reaction Ru(acac)(CO)2* → Ru(acac)(CO)* + CO* on Ru(10-15), acac: acetylacetonate / harmonic transition-state theory on optB88-vdW//rev-vdW-DF2 (remark: the same calculation in rev-vdW-DF2 missed its lab check on barriers; the barrier may be too low, as DFT didn't follow the whole path) / log10 of the forward rate constant in s⁻¹ (200 °C) 8.1 / log10 of the forward rate constant in s⁻¹ (300 °C) 8.6 / log10 of the forward rate constant in s⁻¹ (400 °C) 9.0 / log10 of the backward rate constant in s⁻¹ (300 °C, per site at unit coverages) 5.4
amorphous 3:1:2 indium-gallium-zinc oxide, O atom (bonded to 1 In and 2 Zn; to 1 In and 3 Zn without the defect; 1.54 Å from the defect) at an O vacancy holding two H (charge +2; as one H on metal and a hydroxyl; the missing O was bonded to 1 In, 1 Ga and 2 Zn; nearest metals Zn at 1.7 Å, Ga at 2.0 Å, Zn at 2.1 Å, In at 3.0 Å and Ga at 3.4 Å) / LAK on r²SCAN geometries (remark: such values missed their lab check; a learned potential made the glass; includes a lasting rearrangement of the glass) / quadrupole coupling C_Q of ¹⁷O 3.11 MHz
SiMe3(OMe) adsorbed on Si(100)-(2×1), with one OH and one H on each dimer, and every OH on the same side of the row, coverage 0.85 per nm², intact / RPA@PBEsol//r²SCAN+rVV10 (remark: not checked against measurements) / adsorption energy (negative if bound) -0.57 eV
the aqueous cleavage of the In-N bond of In(OH)F(H2O)-NHIn(OH)2(H2O) (a cluster model of InN) by HCl, 3 further explicit waters, etchant at 1 mol/L, its parts already together, a path on which the metal first binds the new group / LC-ωPBE-D3(BJ)/SMD//B3LYP-D4 (remark: this method missed its lab check; the metal has fewer neighbors than in many solids, so may react far more easily than its film; the metal may hold too few waters; ωB97M-V's barriers on metals are below measured ones; forms with a further bridge, which can be much lower, were left out) / Gibbs energy barrier at 25 °C (largest rise from the reactants or any minimum reached first) 72.1 kJ/mol / log10 of the Eyring rate per bond in s⁻¹ (25 °C, 1 mol/L of preassociated etchant) 0.2
cubic Y2O3 in Ia-3, Ag on Y's site, on the 8a site with 6 O neighbours at a mean 2.28 Å / G0W0@r²SCAN + r²SCAN relaxation energies (remark: less sure for a partly filled d or f shell; the host's gap may be too narrow; not converged with the cell's size; not checked against measurements) / transition level above valence band (+2/+1) 0.87 eV / transition level above valence band (-1/-2) 2.65 eV
HfO2 in Pca21, C on O's site next to C on O's site, in its lowest form at each charge / HSE06 (remark: not checked against measurements) / relaxation volume (charge +1, Fermi level at the valence band top) 7.5 Å³ / relaxation volume (charge +1, Fermi level at the conduction band bottom) 8.9 Å³
Ru2Si in No. 62, isolated [100] wire in vacuum, 0.43 nm in diameter,, modeled as a periodic Ru4Si2 cell of 6 atoms / r2SCAN (remark: magnetic here, unlike the bulk, perhaps spuriously) / mean change in bond length on relaxing from the ideal cut -4.2 % / largest distance between nuclei across the wire 2.4 Å
gaseous Ta(NEt)Br3, name: tribromo(ethylimido)tantalum / ωB97M-V//ωB97X-D3(BJ) / change in the cation's energy on relaxing from the neutral's geometry -0.44 eV / change in the anion's energy on relaxing from the neutral's geometry -0.40 eV